Relaxed structures from a DFT study of interstitial H at the C core of the 30° Shockley partial in SiC (F-43m)

They can include metastable forms and reference structures, such as a clean host or a free molecule. Learned potentials proposed many of the starting structures, and made any amorphous part.

The defect in the dipole's cell (C288HSi288, net moment 1 μB), relaxed in r2SCAN:
577
Lattice="16.4965 -15.1155 0.7512 15.6266 15.1155 -0.6638 0 0 12.3218" pbc="T T T"
C 9.609 7.231 -0.274
Si 20.341 5.348 -0.167
C 20.322 7.228 -0.172
Si 11.406 7.855 -0.19
Si 22.092 7.866 -0.228
C 11.425 9.749 -0.168
C 16.853 2.197 -0.057
Si 13.268 2.824 -0.094
Si 18.617 2.831 -0.081
C 13.222 4.711 -0.144
C 18.573 4.714 -0.125
Si 15.004 5.337 -0.123
C 14.988 7.225 -0.132
Si 16.768 7.851 -0.128
C 16.775 9.739 -0.102
Si 13.221 10.372 -0.107
Si 18.553 10.364 -0.121
C 18.585 12.252 -0.068
Si 11.614 0.304 0.031
C 13.269 12.262 -0.036
Si 15.069 12.898 -0.016
C 9.872 -0.344 0.097
Si 9.955 -2.23 0.219
Si 20.633 -2.187 0.178
C 22.52 -5.333 0.317
C 24.322 -2.76 0.333
Si 8.234 -4.773 0.364
Si 24.315 -4.681 0.387
C 8.223 -2.917 0.358
C 6.457 -5.382 0.455
Si 4.734 -2.234 0.554
Si 26.149 -2.173 0.653
H 7.194 -0.445 0.691
C 4.815 -0.333 0.674
Si 3.09 0.312 0.744
C 31.683 -0.322 0.848
Si 29.929 0.318 0.898
C 3.247 2.207 0.916
C 26.304 -0.285 0.955
Si 5.064 2.819 0.981
Si 26.524 2.895 1.136
C 5.101 4.713 1.058
C 26.545 4.766 1.168
Si 6.906 5.319 1.187
Si 8.709 7.874 1.24
C 8.776 2.147 1.327
C 24.752 2.348 1.256
C 10.524 4.703 1.328
Si 22.995 5.39 1.286
C 22.983 7.258 1.294
Si 10.561 2.811 1.385
Si 21.272 2.846 1.4
C 15.903 4.71 1.426
C 21.236 4.729 1.364
Si 12.314 5.335 1.38
Si 17.677 5.339 1.416
C 12.305 7.226 1.364
C 17.657 7.222 1.408
Si 19.432 7.849 1.38
Si 14.093 7.852 1.405
C 14.107 9.742 1.433
C 19.428 9.729 1.403
Si 15.894 10.37 1.449
C 23.088 -0.309 1.49
Si 19.6 0.32 1.549
C 14.178 2.195 1.469
C 19.516 2.205 1.464
Si 15.95 2.825 1.471
C 15.937 12.261 1.51
Si 17.726 12.895 1.499
C 12.505 -0.324 1.602
C 17.844 -0.318 1.58
Si 8.997 0.283 1.648
Si 14.269 0.31 1.571
Si 24.728 0.529 1.591
C 14.402 -12.902 1.693
Si 16.186 -12.272 1.673
C 16.232 -10.381 1.732
Si 18.018 -9.754 1.744
C 14.446 -5.347 1.749
Si 16.22 -4.719 1.736
C 16.172 -2.833 1.684
Si 12.599 -2.208 1.696
Si 17.942 -2.202 1.681
Si 12.691 -9.736 1.778
C 12.691 -7.855 1.794
C 18.032 -7.863 1.765
Si 14.465 -7.231 1.764
Si 19.82 -7.238 1.8
C 19.811 -5.346 1.779
Si 10.883 -4.728 1.808
Si 21.598 -4.712 1.828
C 10.841 -2.845 1.766
C 21.557 -2.822 1.762
Si 23.334 -2.158 1.784
C 7.352 -0.484 1.786
C 23.417 -7.885 1.917
Si 9.132 -7.239 1.889
C 9.117 -5.364 1.898
Si 7.349 -2.315 1.937
C 25.22 -5.33 1.963
Si 5.572 -4.766 2.018
Si 27.026 -4.726 2.111
C 5.582 -2.898 2.062
C 27.066 -2.833 2.188
Si 28.884 -2.216 2.263
C 2.204 -0.324 2.276
Si 0.449 0.315 2.324
Si 5.754 0.296 2.259
C 29.03 -0.322 2.416
Si 27.297 0.324 2.504
C 5.968 2.175 2.532
C 27.379 2.225 2.645
Si 25.661 5.387 2.728
Si 7.805 2.751 2.788
Si 23.891 2.948 2.824
C 7.81 4.668 2.768
C 23.877 4.801 2.814
Si 9.605 5.322 2.84
C 9.608 7.229 2.807
C 22.164 2.225 2.94
C 13.22 4.708 2.937
Si 20.343 5.348 2.913
C 14.987 7.224 2.948
C 20.323 7.229 2.909
Si 11.403 7.855 2.891
Si 22.095 7.864 2.854
C 11.421 9.751 2.913
Si 22.224 0.333 3.04
C 11.486 2.184 2.965
C 16.856 2.198 3.022
Si 13.267 2.821 2.989
Si 18.619 2.831 2.998
C 18.574 4.715 2.955
Si 15.003 5.336 2.958
Si 16.768 7.851 2.953
C 16.775 9.739 2.979
Si 13.216 10.372 2.975
Si 18.555 10.365 2.962
C 13.26 12.264 3.047
C 18.59 12.256 3.017
C 15.187 -0.32 3.118
C 20.486 -0.31 3.116
Si 11.607 0.3 3.141
Si 16.943 0.312 3.104
Si 15.058 12.898 3.066
C 17.061 -12.904 3.202
Si 18.857 -12.275 3.215
C 13.508 -2.839 3.235
C 18.854 -2.832 3.246
Si 15.27 -2.205 3.209
C 9.847 -0.347 3.238
Si 13.529 -12.265 3.252
C 13.568 -10.376 3.302
C 18.906 -10.383 3.284
Si 20.703 -9.762 3.339
Si 15.347 -9.749 3.28
C 15.355 -7.861 3.3
Si 11.802 -7.234 3.345
Si 17.136 -7.234 3.3
C 11.784 -5.356 3.333
C 17.121 -5.346 3.285
Si 13.551 -4.722 3.288
Si 18.902 -4.719 3.302
Si 9.956 -2.226 3.32
Si 20.629 -2.194 3.262
C 10.031 -7.863 3.403
C 20.722 -7.864 3.354
Si 22.517 -7.238 3.43
C 22.522 -5.329 3.396
C 24.331 -2.749 3.409
C 6.458 -5.379 3.539
Si 8.227 -4.754 3.466
Si 24.318 -4.677 3.466
C 8.204 -2.864 3.486
Si 4.749 -2.241 3.644
Si 26.179 -2.185 3.73
C 4.877 -0.345 3.779
Si 3.114 0.308 3.836
C 31.658 -0.321 3.93
C 26.419 -0.317 4.046
Si 29.908 0.318 3.987
Si 24.773 0.527 3.956
C 3.249 2.204 3.999
Si 5.06 2.823 4.065
C 5.099 4.717 4.139
Si 26.537 2.901 4.22
C 26.551 4.769 4.247
C 24.781 2.341 4.341
Si 6.904 5.322 4.268
Si 8.708 7.875 4.32
C 8.749 2.123 4.413
C 10.517 4.692 4.409
C 21.234 4.728 4.445
Si 22.993 5.388 4.373
C 12.302 7.222 4.444
C 22.984 7.253 4.376
C 14.187 2.196 4.547
C 19.513 2.205 4.544
Si 10.552 2.794 4.468
Si 21.268 2.846 4.483
C 15.905 4.711 4.505
Si 12.31 5.329 4.461
Si 17.679 5.339 4.496
C 17.657 7.222 4.488
Si 14.091 7.849 4.485
Si 19.432 7.848 4.461
C 14.104 9.74 4.512
C 19.428 9.727 4.486
Si 15.89 10.368 4.528
C 23.196 -0.273 4.595
Si 14.295 0.31 4.643
Si 19.589 0.32 4.637
Si 15.955 2.826 4.55
C 15.93 12.258 4.588
Si 17.713 12.896 4.576
C 12.552 -0.329 4.667
C 17.838 -0.318 4.663
C 14.394 -12.901 4.774
Si 16.18 -12.27 4.754
C 16.229 -10.379 4.812
Si 18.016 -9.751 4.824
C 18.032 -7.86 4.845
Si 14.466 -7.23 4.844
C 14.447 -5.347 4.83
Si 16.22 -4.719 4.817
C 10.869 -2.866 4.835
C 16.172 -2.834 4.765
C 21.573 -2.808 4.842
Si 12.619 -2.215 4.77
Si 17.94 -2.202 4.762
Si 8.936 0.256 4.815
Si 12.694 -9.734 4.859
C 12.693 -7.855 4.876
Si 19.821 -7.234 4.881
C 19.815 -5.341 4.86
Si 10.894 -4.745 4.881
Si 21.604 -4.704 4.908
Si 23.363 -2.14 4.872
C 23.415 -7.883 4.998
Si 9.14 -7.26 4.959
C 9.135 -5.4 4.959
C 25.218 -5.329 5.044
Si 5.573 -4.771 5.104
Si 7.34 -2.308 5.107
Si 27.023 -4.726 5.197
C 5.576 -2.903 5.157
C 27.06 -2.834 5.281
C 2.179 -0.323 5.34
Si 28.876 -2.209 5.352
Si 0.436 0.317 5.393
Si 5.708 0.29 5.392
C 29.004 -0.315 5.518
Si 27.249 0.337 5.604
C 5.951 2.178 5.612
C 7.338 -0.495 5.673
C 27.377 2.231 5.732
C 7.806 4.672 5.846
Si 25.659 5.381 5.81
Si 7.796 2.758 5.869
Si 23.896 2.904 5.894
C 23.881 4.775 5.89
Si 9.604 5.323 5.92
C 9.607 7.23 5.887
Si 22.093 7.857 5.933
C 11.503 2.184 6.039
C 22.16 2.225 6.016
C 13.224 4.711 6.017
C 18.574 4.714 6.036
Si 15.005 5.338 6.038
Si 20.342 5.346 5.994
C 14.987 7.224 6.028
C 20.323 7.224 5.989
Si 11.404 7.854 5.971
Si 16.767 7.85 6.033
C 11.422 9.748 5.993
Si 18.548 10.362 6.04
Si 22.257 0.343 6.103
C 16.857 2.198 6.104
Si 13.276 2.825 6.066
Si 18.619 2.831 6.08
C 16.771 9.736 6.059
Si 13.218 10.37 6.054
C 18.566 12.247 6.094
C 13.264 12.261 6.125
Si 15.06 12.898 6.146
C 15.188 -0.319 6.206
C 20.502 -0.304 6.181
Si 11.676 0.298 6.192
Si 16.943 0.312 6.189
C 17.056 -12.902 6.28
Si 13.526 -12.265 6.337
Si 18.853 -12.272 6.295
C 13.51 -2.839 6.321
C 18.857 -2.829 6.325
Si 15.272 -2.205 6.293
Si 20.632 -2.187 6.338
C 9.981 -0.368 6.26
C 13.567 -10.375 6.385
C 18.904 -10.381 6.363
Si 20.7 -9.762 6.421
Si 15.346 -9.748 6.362
C 15.355 -7.86 6.381
C 20.72 -7.865 6.436
Si 11.801 -7.237 6.428
Si 17.136 -7.233 6.382
C 11.784 -5.358 6.418
C 17.122 -5.345 6.366
Si 13.552 -4.723 6.371
Si 18.903 -4.717 6.383
Si 9.995 -2.258 6.382
C 10.029 -7.866 6.488
Si 22.515 -7.239 6.51
C 22.519 -5.331 6.478
Si 8.258 -4.826 6.524
Si 24.315 -4.68 6.547
C 8.28 -3.004 6.517
C 24.321 -2.759 6.494
C 6.465 -5.395 6.615
Si 4.705 -2.234 6.716
Si 26.149 -2.173 6.814
C 4.73 -0.338 6.838
Si 3.041 0.319 6.915
C 31.669 -0.321 7.01
C 26.304 -0.285 7.116
Si 29.921 0.319 7.06
C 3.233 2.211 7.081
Si 5.056 2.82 7.144
C 5.097 4.714 7.223
Si 26.523 2.894 7.299
C 26.546 4.764 7.332
Si 6.903 5.322 7.348
C 7.372 -0.509 7.428
C 24.752 2.347 7.418
Si 22.995 5.385 7.447
Si 8.708 7.875 7.4
C 8.788 2.145 7.47
Si 10.57 2.811 7.539
C 10.527 4.703 7.486
C 21.236 4.727 7.525
Si 12.315 5.335 7.54
C 12.305 7.226 7.525
C 22.985 7.251 7.455
Si 19.433 7.849 7.54
C 14.186 2.197 7.629
C 19.516 2.205 7.625
Si 15.955 2.827 7.631
Si 21.272 2.845 7.562
C 15.905 4.712 7.586
Si 17.679 5.34 7.576
C 17.658 7.223 7.568
Si 14.093 7.852 7.566
C 14.105 9.742 7.593
C 19.431 9.73 7.561
Si 15.89 10.369 7.609
C 17.846 -0.317 7.744
C 23.088 -0.309 7.651
Si 9.012 0.266 7.707
Si 14.293 0.311 7.734
Si 19.601 0.32 7.711
C 15.928 12.259 7.672
Si 17.712 12.894 7.66
Si 16.18 -12.269 7.836
C 16.174 -2.833 7.848
Si 17.943 -2.202 7.844
C 12.547 -0.326 7.762
Si 24.728 0.529 7.753
C 14.398 -12.901 7.855
C 16.229 -10.379 7.894
Si 18.015 -9.752 7.906
Si 12.691 -9.737 7.941
C 18.031 -7.861 7.926
Si 14.465 -7.231 7.926
C 14.447 -5.347 7.913
C 19.81 -5.345 7.942
Si 16.221 -4.718 7.898
C 10.869 -2.862 7.926
C 21.556 -2.822 7.924
Si 12.619 -2.212 7.857
Si 23.334 -2.158 7.945
C 12.691 -7.857 7.959
Si 19.819 -7.236 7.962
Si 10.894 -4.743 7.969
Si 21.597 -4.711 7.989
Si 7.366 -2.318 7.994
C 23.415 -7.883 8.078
Si 9.141 -7.261 8.051
C 9.136 -5.402 8.056
C 25.22 -5.329 8.124
Si 5.578 -4.766 8.17
C 5.591 -2.894 8.201
Si 27.026 -4.726 8.273
C 27.065 -2.833 8.35
Si 5.796 0.266 8.289
Si 28.882 -2.215 8.426
C 2.17 -0.326 8.439
Si 0.43 0.317 8.489
C 29.028 -0.321 8.58
Si 27.296 0.324 8.667
C 5.992 2.15 8.672
C 27.378 2.225 8.809
Si 7.822 2.752 8.932
C 7.814 4.669 8.922
Si 25.661 5.386 8.895
Si 23.891 2.948 8.987
C 23.877 4.8 8.977
Si 9.609 5.325 8.998
C 9.609 7.231 8.967
Si 22.095 7.864 9.011
C 11.493 2.188 9.119
C 22.164 2.225 9.102
Si 13.272 2.823 9.147
C 13.223 4.71 9.097
C 18.574 4.715 9.116
Si 15.005 5.338 9.118
Si 20.343 5.348 9.073
C 14.988 7.225 9.108
C 20.324 7.228 9.068
Si 11.405 7.857 9.051
Si 16.769 7.852 9.113
C 16.776 9.739 9.138
C 11.421 9.753 9.074
Si 13.217 10.373 9.136
Si 18.556 10.365 9.118
Si 22.224 0.333 9.202
C 16.856 2.198 9.184
Si 18.619 2.831 9.16
C 13.26 12.264 9.21
C 18.591 12.254 9.168
Si 15.058 12.898 9.229
C 9.859 -0.347 9.31
C 15.188 -0.319 9.289
C 20.487 -0.309 9.279
Si 11.616 0.304 9.266
Si 16.944 0.312 9.27
C 17.056 -12.902 9.364
Si 13.528 -12.265 9.416
Si 18.853 -12.272 9.377
C 18.904 -10.381 9.446
Si 15.346 -9.748 9.444
C 17.121 -5.346 9.448
C 13.51 -2.838 9.405
C 18.854 -2.831 9.409
Si 15.271 -2.204 9.376
Si 20.629 -2.193 9.425
C 13.567 -10.375 9.466
Si 20.701 -9.763 9.502
C 15.355 -7.86 9.463
C 20.721 -7.865 9.517
Si 11.802 -7.234 9.511
Si 17.135 -7.233 9.463
C 11.785 -5.355 9.502
Si 13.552 -4.721 9.454
Si 18.902 -4.718 9.465
Si 9.96 -2.23 9.451
C 10.031 -7.864 9.574
Si 22.517 -7.238 9.591
C 22.522 -5.329 9.558
Si 8.233 -4.765 9.591
Si 24.318 -4.677 9.627
C 8.214 -2.882 9.564
C 24.331 -2.749 9.571
C 6.459 -5.38 9.692
Si 4.75 -2.243 9.78
Si 26.179 -2.185 9.892
C 4.885 -0.348 9.861
Si 3.118 0.308 9.966
C 31.656 -0.322 10.098
Si 24.774 0.527 10.118
C 26.419 -0.318 10.209
Si 29.907 0.318 10.153
C 3.257 2.201 10.152
Si 5.076 2.808 10.211
C 5.106 4.707 10.295
Si 26.537 2.902 10.384
C 26.551 4.771 10.413
Si 6.909 5.317 10.426
C 24.781 2.342 10.504
Si 22.993 5.393 10.535
C 22.982 7.26 10.537
Si 8.709 7.874 10.48
C 8.775 2.154 10.554
Si 10.564 2.813 10.622
Si 21.268 2.847 10.645
C 10.525 4.704 10.567
C 21.234 4.73 10.606
Si 12.315 5.335 10.62
C 12.305 7.226 10.604
C 17.657 7.222 10.649
Si 19.432 7.848 10.621
Si 14.094 7.852 10.646
C 19.427 9.727 10.643
C 14.181 2.196 10.709
C 19.512 2.206 10.706
Si 15.952 2.825 10.712
C 15.904 4.711 10.667
Si 17.678 5.339 10.657
C 14.108 9.742 10.672
Si 15.895 10.37 10.688
C 15.939 12.26 10.748
Si 17.728 12.895 10.734
C 12.516 -0.324 10.829
C 17.837 -0.317 10.828
C 23.197 -0.273 10.757
Si 8.96 0.289 10.821
Si 14.275 0.31 10.807
Si 19.589 0.321 10.8
C 14.394 -12.901 10.937
Si 16.18 -12.27 10.917
C 16.171 -2.833 10.93
Si 12.603 -2.209 10.932
Si 17.939 -2.202 10.926
C 16.229 -10.38 10.975
Si 18.016 -9.751 10.987
Si 12.694 -9.733 11.023
C 12.692 -7.853 11.041
C 18.032 -7.86 11.007
Si 14.466 -7.229 11.008
Si 19.821 -7.234 11.043
C 14.446 -5.346 10.995
C 19.815 -5.341 11.022
Si 10.885 -4.73 11.044
Si 16.219 -4.718 10.98
C 10.846 -2.848 10.996
C 21.574 -2.809 11.004
Si 23.363 -2.14 11.033
Si 9.134 -7.243 11.124
C 9.12 -5.371 11.122
Si 21.604 -4.704 11.07
Si 7.341 -2.321 11.148
C 7.34 -0.489 11.111
C 23.417 -7.886 11.158
C 25.219 -5.329 11.205
Si 5.571 -4.769 11.257
C 5.578 -2.902 11.297
Si 27.024 -4.726 11.358
C 27.061 -2.833 11.443
Si 28.877 -2.209 11.514
C 2.21 -0.324 11.495
Si 5.735 0.3 11.474
Si 0.454 0.315 11.554
C 29.005 -0.315 11.682
Si 27.25 0.337 11.767
C 5.973 2.173 11.769
C 27.378 2.23 11.894
Si 7.813 2.754 12.024
C 7.813 4.67 12.007
Si 25.656 5.389 11.973
Si 23.896 2.907 12.055
C 23.881 4.78 12.051
Si 9.608 5.325 12.081
C 11.49 2.189 12.202
C 22.161 2.226 12.177
C 20.503 -0.303 12.342
Si 22.258 0.344 12.264
C 17.065 -12.904 12.439
C 15.172 -0.319 12.367
Si 16.934 0.312 12.35
Si 13.528 -12.266 12.499
Si 18.862 -12.276 12.452
C 13.568 -10.376 12.546
C 18.908 -10.385 12.522
Si 15.347 -9.749 12.524
C 15.356 -7.861 12.543
Si 17.137 -7.234 12.543
C 17.122 -5.346 12.527
Si 13.546 -4.719 12.532
Si 18.903 -4.717 12.544
C 13.498 -2.834 12.482
C 18.857 -2.83 12.486
Si 15.263 -2.204 12.454
Si 20.705 -9.767 12.578
C 20.723 -7.869 12.595
Si 11.798 -7.229 12.59
C 11.775 -5.348 12.58
C 10.023 -7.851 12.651
Si 22.517 -7.241 12.671
